First-principles data

H-transfer step from adsorbed CH3CNHCH to the Ir(111) surface, CH3CNHCH* → CH3CNCH* + H* by harmonic transition-state theory on RPBE//rev-vdW-DF2 => log10 of the forward rate constant in s⁻¹ (200 °C) -6.9, log10 of the forward rate constant in s⁻¹ (300 °C) -3.4, log10 of the forward rate constant in s⁻¹ (400 °C) -0.9, log10 of the backward rate constant in s⁻¹ (300 °C, per site at unit coverages) 0.0
surface reaction CHNH2_ads → NH2_ads + CH_ads over Mo(110) by harmonic transition-state theory on rev-vdW-DF2 (remark: this method missed its lab check on barriers) => log10 of the forward rate constant in s⁻¹ (200 °C) 7.4, log10 of the forward rate constant in s⁻¹ (300 °C) 8.5, log10 of the forward rate constant in s⁻¹ (400 °C) 9.3, log10 of the backward rate constant in s⁻¹ (300 °C, per site at unit coverages) -4.1
reaction AlCpI* → Al(Cp)* + I* on Al/Ni-terminated NiAl(110) by harmonic transition-state theory on optB88-vdW//rev-vdW-DF2 (remark: the same calculation in rev-vdW-DF2 missed its lab check on barriers; no saddle was found on the path) => log10 of the forward rate constant in s⁻¹ (200 °C) 13.0, log10 of the forward rate constant in s⁻¹ (300 °C) 13.0, log10 of the forward rate constant in s⁻¹ (400 °C) 13.1, log10 of the backward rate constant in s⁻¹ (300 °C, per site at unit coverages) 9.7
Ruddlesden–Popper (RP) compound Sr3Ti2O7, fully relaxed, space group I4/mmm, axes of the ideal Ruddlesden-Popper cell with a ≤ b by PBEsol on r2SCAN+rVV10 geometries (remark: this method missed its lab check) => optical permittivity along a 5.54, optical permittivity along b 5.54, optical permittivity along c 5.26
B4 zinc oxide, Ag_Zn defect, charge +1, spin 1, about Cs symmetry, nucleus: Zn with 4 O at 1.95 to 2.02 Å, 3.42 Å from the atom with the most spin, mean of 3 alike by PBEsol on HSE06 geometries => quadrupole coupling eQVzz/h of ⁶⁷Zn 9.16 MHz, net spin on the atom (in its Voronoi cell) 0.010 electrons
BaMg4Ge3 [P4/mmm, tetragonal], r2SCAN-relaxed structure by r2SCAN + Boltzmann transport with a constant relaxation time (remark: this method missed its lab check on Hall coefficients for a constant mean free path; its Fermi surface is small, so slight doping could change this greatly; the mean Hall coefficient's sign depends on the scattering that is assumed) => ordinary weak-field Hall coefficient at 295 K (negative if electron-like) (field along a) -54.7 ×10⁻¹⁰ m³/C, ordinary weak-field Hall coefficient at 295 K (negative if electron-like) (field along c) -86.5 ×10⁻¹⁰ m³/C, ordinary weak-field Hall coefficient at 295 K (negative if electron-like) (averaged over directions) -65.3 ×10⁻¹⁰ m³/C
clean TiN(100) vs. amorphous Si3N4 (4.3 NH2/nm², 4.3 NH/nm²), initial uptake of RuO4 after the inhibitor 1,3-dimethylimidazol-2-ylidene (100 Pa; a full layer wherever it stays), p_precursor = 10 Pa by transition-state theory on r2SCAN+rVV10 (no better than guessing on published processes) (remark: this method missed its lab check on sticking probabilities; first steps on ideal surfaces, not a film's selectivity; one patch of a glass that a learned potential made; the limits are for a further step that takes 1 s or no time; the slab has a lower form; this approach missed its lab check on selectivity; uptake on TiN(100) is rough) => lower limit of log10 of the uptake rate on TiN(100) over that on Si3N4 (150 °C) 7.5, lower limit of log10 of the uptake rate on TiN(100) over that on Si3N4 (250 °C) 6.9, lower limit of log10 of the uptake rate on TiN(100) over that on Si3N4 (350 °C) 6.4, upper limit of log10 of the uptake rate on TiN(100) over that on Si3N4 (150 °C) 10.4, upper limit of log10 of the uptake rate on TiN(100) over that on Si3N4 (250 °C) 9.2, upper limit of log10 of the uptake rate on TiN(100) over that on Si3N4 (350 °C) 8.4
NO⁻ formation by electron attachment to gas-phase ClNO with loss of a neutral chlorine atom by r2SCAN-D4//ωB97X-D3(BJ) (remark: not checked against measurements) => thermochemical threshold energy at 0 K 1.61 eV
rocksalt magnesium oxide, Cr_Mg defect, 1 × 10^20 defects per cm^3, each with charge +1 and 3 unpaired electrons, no phonon scattering by free carriers by r2SCAN + T-matrix and Boltzmann transport (remark: this method missed its lab check on dopants that give free carriers; the defect's scattering is probably a little low; leaves out scattering by the defect's spin or reorientation) => mean phonon-defect scattering rate (2 THz) 0.10 ns⁻¹, mean phonon-defect scattering rate (3 THz) 0.49 ns⁻¹, mean phonon-defect scattering rate (4 THz) 1.7 ns⁻¹, mean phonon-defect scattering rate (6 THz) 19 ns⁻¹, mean phonon-defect scattering rate (8 THz) 53 ns⁻¹, mean phonon-defect scattering rate (12 THz) 73 ns⁻¹
Ti in place of one Nb atom in the top plane of the Nb(110) surface by r2SCAN+rVV10 on rescaled rev-vdW-DF2 geometries (remark: the same calculation in rev-vdW-DF2 missed its lab check on pure metals) => substitution energy (Ti taken from solid Ti, Nb returned to solid Nb) -0.06 eV, segregation energy (from the like site 4.6 Å deep, negative if this site is favored) -0.13 eV
amorphous phase of Nb2O5, reaction Nb-O + H2O → Nb-OH + H-O of one molecule with one Nb-O bond, one typical site, d(Nb–O) = 2 Å, ∠Nb–O–Nb = 163°, attacked Nb coordination 6 O, leaving O coordination 2 Nb, molecule not yet present by r2SCAN+rVV10 (remark: a learned potential made the glass) => Bader charge of the attacked Nb 2.87 e, Bader charge of the leaving O -1.13 e
gas-phase reaction Mo(NMe2)5 → MoH(NMe2)4 + MeN=CH2 by ωB97M(2)//PBE0-D3(BJ) (remark: not checked against measurements) => reaction enthalpy at 298 K 132.7 kJ/mol
sublimation 1/2 Zn2(C11H17)2(s) → ZnC11H17(g) (C11H17 has SMILES CCc1c(C)c(C)[c-](C)c1C), molecular crystal, SG P-1, 2 f.u./primitive cell by r2SCAN-D4//rev-vdW-DF2 (remark: the same calculation in rev-vdW-DF2 missed its lab check on differences between like compounds) => static sublimation energy (no vibrations) 228.3 kJ/mol, sublimation enthalpy at 298 K (estimated as the static energy minus 2RT) 223.3 kJ/mol
gaseous CuCp(py), name: (cyclopentadienyl)(pyridine)copper by ωB97M-V//ωB97X-D3(BJ) => C 2p share of the orbital emptied by vertical ionization 70 %, Cu 3d share of the orbital emptied by vertical ionization 28 %, root-mean-square radius of the orbital emptied by vertical ionization 1.9 Å
W [Im-3m], Ru on W's site at the 1/2⟨111⟩ screw dislocation, Burgers vector 1/2⟨111⟩, line along ⟨111⟩, one defect per 8.2 Å of line by DFT (PBEsol) => distance from Ru to its nearest atom (at the core) 2.65 Å, Löwdin charge of Ru (at the core) 0.15 e, distance of its best site from the core's centre 1.5 Å, excess Voronoi volume of its best site in the clean core 3.4 %
α-cristobalite SiO2(101) with 4.9 single silanols per nm², band of the symmetric Si-O stretch of O bonded to two Si (mixed with the symmetric Si-C stretch of CH3 bonded to Si; rock of CH3 bonded to Si; one mode per cell) at the reacting site after the step O-H* + SiMe2(NMe2)2 → O-SiMe2(NMe2)* + HNMe2, 1.6 nm² cell by r2SCAN+rVV10 (remark: the product may have lower forms) => mean length of the stretching bonds 1.625 Å, Cartesian force constant between the bond's two atoms (along the bond) 25.6 eV/Å²
product complex of the gas-phase reaction Hf(N(CH3)2)3Cp + Si(OH)(NH2)3 → Hf(OSi(NH2)3)(N(CH3)2)3 + CpH, singlet; second reactant: a molecular model of a silanol on nitride; surface modeled: silicon nitride by ωB97X-D3(BJ) => entropy at 298 K and 1 bar relative to the separated reactants -187.1 J/(mol K), Hf-N distance (additional bond between the two reactants) 2.45 Å, Hf-N Mayer bond order (additional bond between the two reactants) 0.36, total Hirshfeld charge on the first reactant's atoms 0.10 e
amorphous Al2O3 surface with an OH density of 7.2 nm⁻², bis(ethylcyclopentadienyl)ruthenium adsorbed on a full inhibitor layer of acetic acid (bound by AcOH + OH* → C2H3O2* + H2O; 5.4 per nm²), 1.11 nm² periodic slab, gas held at 10 Pa by transition-state theory on optB88-vdW//r2SCAN+rVV10 (remark: not checked against measurements; crowded by its periodic images; one patch of a glass that a learned potential made; the reference layer relaxed to a lower form; the slab has a lower form; with estimated vibrations) => log10 of the equilibrium fractional coverage by the intact molecule, ignoring reactions (250 °C) -5.1
pristine Rh(111), In atom (in ClIn; bonded to Cl, and to 3 Rh of the surface) of reacted InCl3 (split into ClIn (on Rh) and 2 × Cl (on Rh)), adsorbed at an areal density of 1.01/nm² by PBEsol ΔSCF on r2SCAN+rVV10 geometries (remark: its lab check passed, but had no case like this; its calibration, in a metal, may not carry over; other products may be lower) => core-level In 3d5/2 binding energy (from the Fermi level, calibrated to one measured line) 443.88 eV
a proton bound to O at the 180° domain wall on (100) in polar orthorhombic (Pca21) Hf0.5Zr0.5O2, with the tetragonal pattern kept and the polar layers in register, cations ordered in planes that alternate along c, charge +1, defect at (0.25, 0.75, 0.25) of the non-polar parent's cell, 3-fold O site, one defect per 51 Å² of wall by HSE06 on r2SCAN+rVV10 geometries (remark: not checked against measurements; the fixed cell favours places midway through a step; uncorrected for its images' field, which can attract the wall) => binding energy to the wall (positive if they attract) 0.065 eV
TaCl4 adsorbed on Si-terminated TaSi2(10-12) by rev-vdW-DF2 (remark: this method missed its lab check; some starts fell apart, so it may be short-lived) => adsorption energy (negative if bound) -2.58 eV, formation energy (against Ta(s), HCl(g) and H2(g)) -4.85 eV
bare (100) face of TiN, reaction [C6H6N]* + Ru(C6H6)(chd) → [C6H6N]Ru(C6H6)* + chd (Ru(C6H6)(chd) = (benzene)(1,3-cyclohexadiene)ruthenium) at a full inhibitor layer of aniline (bound by aniline → C6H6N* + ½ H2; 4.5 per nm²), less one molecule per cell,, surface cell area 1.78 nm² by r2SCAN+rVV10 (remark: not checked against measurements; an unconfirmed saddle; its electronic state is in doubt) => transition-state energy (relative to the separated reactants) 1.74 eV, activation barrier (from the adsorbed state) 2.41 eV
amorphous SiOCN with 11 at.% H (Si40O40N18C10H14 model), one H2 molecule by transition-state theory on rev-vdW-DF2 on r2SCAN+rVV10 geometries (remark: not checked against measurements; the glass is a bond-switching model; uncertain by an order of magnitude or more; a real film may be far more permeable; in some cells the top is approximate, as no saddle converged, or one of the path's saddles is unconfirmed, so the barrier may be too low) => log10 of the permeability in mol/(m s Pa) (dilute gas, 25 °C, median over 5 cells) -19.9, log10 of the permeability in mol/(m s Pa) (dilute gas, 200 °C, median over 5 cells) -17.5, log10 of the permeability in mol/(m s Pa) (dilute gas, 400 °C, median over 5 cells) -16.3
isolated neutral Ca–Ru atom pair, state: lowest found, energy reference: free atoms by scalar-relativistic LDA (remark: not checked against measurements) => interaction energy (0.6 Å apart) 875.7 eV, interaction energy (0.7 Å apart) 516.7 eV, interaction energy (0.8 Å apart) 298.0 eV, interaction energy (0.9 Å apart) 174.1 eV, interaction energy (1 Å apart) 103.8 eV, interaction energy (1.1 Å apart) 62.38 eV